formula, symmetry, theory, calculated band gap [eV]
Ba16 Cu7 Hf2 O48 Te7, P4/mmm, r2SCAN+U, 1.19
O24 Si1 Sr23, Pm, G0W0 with spin-orbit coupling, 2.88
Cs4 F9 Na1 O3 Sn1 W1, P2_1/m, evGW0, 7.27
Ca3 N22, Cmmm, HSE06 hybrid DFT, 0.00